Calculated properties

the reaction chd* → cyclo[CH2CHCHCHCHCH]* + H* on Rh(111) precovered with 1.9 (EtCp) per nm², 1.57 nm² cell, chd: 1,3-cyclohexadiene by harmonic transition-state theory on rev-vdW-DF2 (remark: this method missed its lab check on clean surfaces' barriers; may be too fast, as any rise to the separated fragments isn't counted) → log10 of the rate constant of the forward reaction in s⁻¹ at 200 °C 10.4, log10 of the rate constant of the forward reaction in s⁻¹ at 300 °C 10.9, log10 of the rate constant of the forward reaction in s⁻¹ at 400 °C 11.2
wz-CdS (P6_3mc) with 1.39% Ga substitution on the Cd sublattice, 2.8×10²⁰ cm⁻³, periodic array of neutral dopants, at the undoped r2SCAN+rVV10 lattice, no spin-orbit coupling by TASK on r2SCAN geometries (remark: the same calculation in HSE06 missed its lab check) → calculated ΔEg (undoped host, same electron density, jellium background) -0.026 eV, increase in the optical gap ΔEg,opt (undoped host, equal electron density in jellium) 0.640 eV, optical mass m_opt with the donors replaced by host atoms and jellium at the same free-electron count 0.330 mₑ, bare plasma frequency ωp of the dopant-free host with equally many electrons in jellium 1.08 eV
substitutional In replacing one Ti atom at a depth of 4.2 Å beneath the TiN(100) surface by rev-vdW-DF2 → vertical position of In above the clean surface's outermost atoms -4.25 Å, In displacement from the ideal lattice site 0.00 Å, minimum In–N interatomic distance 2.17 Å, AIM atomic charge q_In 1.57 e, largest atomic displacement in the host lattice 0.13 Å
Ir(CH2CHCH2)3* + O* → Ir(CH2CHCH2)2(CH2CHCH)* + OH* on Ir(100) by RPBE//rev-vdW-DF2 (remark: this method puts whole depositions too far uphill) → reaction energy at infinite separation of the adsorbed species -2.76 eV